Computed values

orthorhombic MgSnH$_3$ in Cmcm, no. 63 by GGA-PBEsol → length of lattice vector a 3.866 Å, unit cell dimension b 12.85 Å, unit-cell edge length c 4.841 Å, calculated density 4.034 g cm⁻³, average nearest-neighbor distance 2.016 Å, shortest Sn nearest-neighbour distance 2.189 Å
rhombohedral SnSiGe$_2$ in R3m, no. 160, (0001) biaxial strain, ε = +2.4% by GGA-PBE → length of lattice vector a 4.272 Å, unit-cell edge length c 20.34 Å, calculated density 4.524 g cm⁻³, average nearest-neighbor distance 2.513 Å, shortest Si nearest-neighbour distance 2.419 Å, distance from silicon to the furthest atom in its first coordination sphere 2.568 Å
rhombohedral HfTi$_6$C$_2$N$_5$ in R3m, no. 160, (0001) biaxial strain, ε = -1.2% by GGA-PBEsol → length of lattice vector a 2.991 Å, unit-cell edge length c 52.23 Å, calculated density 6.893 g cm⁻³, average nearest-neighbor distance 2.113 Å, shortest Hf nearest-neighbour distance 2.186 Å, distance from hafnium to the furthest atom in its first coordination sphere 2.198 Å
rhombohedral CoNiO$_3$ in R$\bar{3}$, no. 148, (0001) biaxial strain, ε = -4.5% by GGA-PBEsol → length of lattice vector a 4.566 Å, unit-cell edge length c 13.65 Å, calculated density 6.694 g cm⁻³, average nearest-neighbor distance 1.837 Å, shortest O nearest-neighbour distance 1.827 Å, distance from oxygen to the furthest atom in its first coordination sphere 1.969 Å
hexagonal ScTi$_4$AlN$_2$ in P$\bar{6}$m2, no. 187 by GGA-PBEsol → length of lattice vector a 2.997 Å, unit-cell edge length c 14.15 Å, calculated density 4.397 g cm⁻³, average nearest-neighbor distance 2.281 Å
orthorhombic Nb$_3$W$_3$Zn$_4$ in Amm2, no. 38, (010) biaxial strain, ε = -2.4% by GGA-PBE → length of lattice vector a 3.349 Å, unit cell dimension b 9.774 Å, unit-cell edge length c 9.357 Å, calculated density 11.84 g cm⁻³, average nearest-neighbor distance 2.478 Å, shortest Nb nearest-neighbour distance 2.516 Å
trigonal In$_3$GaSb$_4$ in P3m1, no. 156, (0001) biaxial strain, ε = +4.5% by GGA-PBEsol → length of lattice vector a 4.730 Å, unit-cell edge length c 14.61 Å, calculated density 5.284 g cm⁻³, average nearest-neighbor distance 2.801 Å, shortest In nearest-neighbour distance 2.839 Å, distance from indium to the furthest atom in its first coordination sphere 2.872 Å
orthorhombic Mg$_{14}$SiBi in Amm2, no. 38 by GGA-PBE → length of lattice vector a 10.22 Å, unit cell dimension b 6.487 Å, unit-cell edge length c 10.97 Å, calculated density 2.636 g cm⁻³, average nearest-neighbor distance 3.100 Å
monoclinic Ti$_2$NbVN$_4$ in C2/m, no. 12, (100) biaxial strain, ε = +0.8% by r²SCAN → length of lattice vector a 9.965 Å, unit cell dimension b 3.030 Å, unit-cell edge length c 5.249 Å, calculated density 6.293 g cm⁻³, average nearest-neighbor distance 2.075 Å, shortest Nb nearest-neighbour distance 2.148 Å
Ni2GeSi in P21 by GGA-PBE → length of lattice vector a 4.653 Å, unit cell dimension b 4.552 Å, unit-cell edge length c 4.705 Å, calculated density 7.274 g cm⁻³, average nearest-neighbor distance 2.376 Å, β (conventional cell) 91.98 degrees
AuAgO8Br2 in R3m by PBE+D3(BJ) → length of lattice vector a 6.417 Å, unit-cell edge length c 26.30 Å, calculated density 3.148 g cm⁻³, average nearest-neighbor distance 1.764 Å, shortest O nearest-neighbour distance 1.639 Å, distance from oxygen to the furthest atom in its first coordination sphere 1.749 Å
CuPt-ordered InAlP2 in R3m by GGA-PBE → length of lattice vector a 4.050 Å, unit-cell edge length c 19.89 Å, calculated density 3.593 g cm⁻³, average nearest-neighbor distance 2.429 Å, shortest P nearest-neighbour distance 2.371 Å, distance from phosphorus to the furthest atom in its first coordination sphere 2.582 Å